First-principles data

Within r2SCAN+D3(BJ), monoclinic As3 F4 P1 Sr4 (space group Cm) is found to have a computed band gap of 0.00 eV. Within HSE03, a (010) surface slab of As1 Au1 Te1 (thickness ≈ 8 Å, indices referred to the ordered cell, Sb substituted for the outermost As) is found to have a computed band gap of 0.00 eV. Within r2SCAN meta-GGA, the tetragonal Ru-Ni compound RuNi4 (110) surface (space group I4/m) (d_slab = 11.9 Å) is found to have a computed band gap of 0.00 eV. tetragonal magnesium hafnium platinum antimonide MgHfPt2Sb2 (space group I-42d) was studied in mBEEF, where its computed band gap equals 0.00 eV. triclinic S7 Si4 Te1 (space group P1) was studied in r2SCAN+D3(BJ), where its computed band gap equals 2.46 eV. The (110) surface of half-Heusler MgPdSb (space group F-43m) (19.9 Å film) was studied in HISS, where its computed band gap equals 0.00 eV. The (100) surface of Nb2Ti3C5 (space group C2/m) (13.3 Å film) was studied in HISS, where its computed band gap equals 0.00 eV. Within WC, the rhombohedral La-Ga-Al compound La4Ga2Al (10-11) surface (space group R-3m) (d_slab = 13.3 Å) is found to have a computed band gap of 0.00 eV. tetragonal Nb8 S3 Se1 (space group I4mm) was studied in r2SCAN+D3(BJ), where its computed band gap equals 0.00 eV. tetragonal V-Sn compound V2Sn (space group I4/mmm) was studied in HSE06 hybrid DFT, where its computed band gap equals 0.00 eV. the orthorhombic Ag2 Cd1 Ge1 Se2 Te2 (110) surface (space group Fmm2) (d_slab = 15.3 Å) was studied in HSE06 hybrid DFT, where its computed band gap equals 1.55 eV. Within HSE06 hybrid DFT, the rhombohedral Pd-Ni-Au compound Pd2NiAu (11-20) surface (space group R-3m) (d_slab = 9.6 Å) is found to have a computed band gap of 0.00 eV.